ordered NbAs0.5P0.5 (Cm); r2SCAN; mean nearest-neighbour (NN) distance of niobium for a coordination number of 6 2.585 Å
BiNbO4 (P2/c); r2SCAN; mean nearest-neighbour (NN) distance of niobium for a coordination number of 6 2.021 Å